First-principles data

FeLiF$_4$ (Cmmm) (uniaxial strain ∥ [100]: +0.8%) was studied in PBEsol+DMFT, where its maximum dynamically screened moment of a d shell in the paramagnetic state equals 4.809 Bohr magnetons and its largest equal-time local magnetic moment of any d shell equals 4.826 Bohr magnetons.

Within DFT (PBEsol), Al$_4$ZnSb$_4$S (R3m) (remark: without LO-TO splitting) is found to have a highest Γ-point phonon frequency of 429 1/cm.

Within DFT (PBEsol), MoZr$_3$Si$_2$ (Fmm2) is found to have a lowest optical phonon frequency at Γ (imaginary shown as negative) of 130.6 1/cm, an electron-phonon mass enhancement parameter λ of 0.414 and an electron MFP at 300 K of 4.175 nm.

A15 AuV$_3$ (Pm$\bar{3}$n) (-1.6% equibiaxial strain in (110)) was studied in DFT (r2SCAN), where its theoretical electronic band gap equals 0.00 eV. In the lab, unstrained AuV3 (A15, Pm-3n) shows a band gap of 0 eV (a metal, no gap).